Calculated properties

Task: estimate the r2SCAN+rVV10 result for Zn(OH)Cl (space group Pbca).
Answer: energy gain upon hole self-trapping 0.59 eV and STH level depth 2.29 eV

Q: What does r2SCAN give for AlW9 (space group P4/mmm, no. 123)?
A: The cell volume per atom is 16 Å³/atom.

Q: What does r2SCAN give for CHfN4Sc3Zr (space group P63mc, no. 186)?
A: The cell volume per atom is 12 Å³/atom.

Task: estimate the optB86b-vdW result for SrIn2I8 (space group C2/m).
Answer: density ρ 4.50 g/cm3 and energy above the convex hull of competing phases 33 meV/atom

Q: What does r2SCAN+rVV10 give for HfKN5Sc2Ta (space group P63/mmc, no. 194)?
A: The total magnetic moment per atom is 0.0 Bohr magnetons per atom.

Q: What does HSE06 without dispersion (on r2SCAN+U+rVV10's structures) give for CoTeO3 (cobalt tellurite) (space group R-3, no. 148) (scheme: MBD-FI, parts: layers)?
A: The exfoliation energy per unit area from dispersion-uncorrected HSE06 is -3.8 meV/Å².

Q: What does r2SCAN+rVV10 give for Sc6Sn7Cl32 (space group P-3)?
A: The cell volume per atom is 28 Å³/atom.

Q: What does r2SCAN+rVV10 give for LiZn2InTe4 (space group P2221)?
A: The compression modulus is 40 GPa.

Q: What does r2SCAN give for S2SeTeZn4 (space group I-4, no. 82)?
A: The density ρ is 4.93 g/cm3, the energy above the convex hull of competing phases is 31 meV/atom and the atomization energy per atom is 2.89 eV/atom.

Task: estimate the r2SCAN result for the (110) surface plane of Ba2CaMoO6 (space group Fm-3m, no. 225).
Answer: ionization energy 5.1 eV

Task: estimate the r2SCAN+U result for Ni3Ga2GeO8 (space group P213) (remark: the magnetic order is undecided).
Answer: total magnetic moment per atom 0.0 Bohr magnetons per atom

Task: estimate the PBEsol result for O6Rb3TeY (space group R-3c, no. 167).
Answer: E_form -1.9 eV/atom